Calculated properties

* an isolated pair of neutral Ba and Ta atoms, lowest electronic state found, classical scattering by the repulsive part of the potential, by centre-of-mass energy: scalar-relativistic PBE0 (remark: not checked against measurements) cross section for momentum transfer at an energy of 100 eV 5.81 Å², cross section for momentum transfer at an energy of 300 eV 3.76 Å², cross section for momentum transfer at an energy of 1000 eV 2.15 Å², cross section for momentum transfer at an energy of 3000 eV 1.21 Å²
* amorphous In$_{2}$O$_{3}$ capped with amorphous HfO$_{2}$, O atom (bonded to 3 In at 2.08 to 2.17 Å; 6.4 Å into the amorphous In2O3 from the interface) in a stack: HSE06 (remark: one small model of the interface) ground-state IAO charge of O -0.82 e
* F_Si defect 2.6 Å beneath the Si/Ti-terminated (0001) surface of Ti$_{5}$Si$_{3}$, fluorine relaxes away from the ideal site: r2SCAN+rVV10 on rescaled rev-vdW-DF2 geometries (remark: the same calculation in rev-vdW-DF2 missed its lab check on pure metals; the slab may have a lower magnetic state; reference state: run without spin, though it may be magnetic) segregation energy relative to the equivalent site 5.1 Å below the surface (negative if this site is favored) -0.22 eV
* subsurface interstitial C under the Al-terminated θ-CuAl2(001) surface, 1.4 C atoms/nm², most stable site up to 2.15 Å deep: RPBE on rescaled rev-vdW-DF2 geometries (remark: the same calculation in rev-vdW-DF2 missed its lab check on pure metals) absorption energy E$_{abs}$ (C from gaseous CH$_{4}$ minus 2 H$_{2}$, negative values exothermic) 3.01 eV, energy with respect to surface-adsorbed C 0.61 eV
* reaction Ni(acac)2* → Ni(CH3C(O)CC(CH3)O)(acac)* + H* on Al/Ni-terminated NiAl(110) precovered with 21.9 Ni per nm², 1.64 nm² cell, acac: acetylacetonate: harmonic transition-state theory on optB88-vdW//rev-vdW-DF2 (remark: the same calculation in rev-vdW-DF2 missed its lab check on clean surfaces' barriers; the surface itself rearranges; the program warned about an electronic state; may be too fast, as any rise to the separated fragments isn't counted) log10 of the fraction of gas-phase collisions with the surface that lead to reaction at 300 °C 0.0
* reaction Mo((CH3)3CNH2)N* → MoN* + (CH3)3CNH2* on Mo/N-terminated β-Mo2N(001): harmonic transition-state theory on r2SCAN+rVV10//rev-vdW-DF2 (remark: the same calculation in rev-vdW-DF2 missed its lab check on barriers; the saddle has no imaginary mode on a rigid slab; an earlier saddle may be higher; the saddle is mainly another motion than the bond's breaking) log10 k$_{f}$(200 °C) in s⁻¹ 7.7, log10 k$_{f}$(300 °C) in s⁻¹ 8.4, log10 k$_{f}$(400 °C) in s⁻¹ 8.9, log10 k$_{b}$ (s⁻¹ per site, unit coverages) at 300 °C 11.2
* amorphous In-Ga oxide (In:Ga = 1:2), O atom (bonded to 1 In and 2 Ga at 1.87 to 2.10 Å), defect-free, quenched sample 2: r2SCAN with semicore states (remark: such values missed their lab check; a learned potential made the glass) ¹⁷O quadrupolar coupling constant C_Q 5.16 MHz
* BCl$_{2}$ + I⁻ channel of DEA to gaseous BCl$_{2}$I: CCSD(T)//ωB97X-D3(BJ) (remark: not checked against measurements) thermochemical reaction threshold ΔE(0 K) 0.42 eV
* Rh in Fm-3m, in shear on (111) along [11-2], other stresses relaxed: PBEsol Cauchy shear stress at 15.6% shear strain 13.9 GPa, Cauchy shear stress at 17.5% shear strain 13.7 GPa, Cauchy shear stress at 21% shear strain 11.7 GPa
* SiC in P6$_{3}$mc, hexagonal, (0001) 1SSF(3,1), polytype 4H, Zhdanov numbers along the outward normal of the Si face, one fault per 50 Å: r2SCAN (remark: not checked against measurements) calculated energy gap E$_{g}$ of the pristine crystal (no fault) 2.607 eV
* gas-phase reaction In(OH) → In + OH: r2SCAN-D4//PBE0-D3(BJ) (remark: not checked against measurements; spin-orbit coupling is treated only roughly) bond dissociation enthalpy at 298 K 387.2 kJ/mol
* gas-phase ion-pair formation e⁻ + BH2(vinyl) → BH2⁺ + C2H3⁻ + e⁻: ωB97M-V//ωB97X-D3(BJ) (remark: not checked against measurements) thermochemical reaction threshold ΔE(0 K) 12.52 eV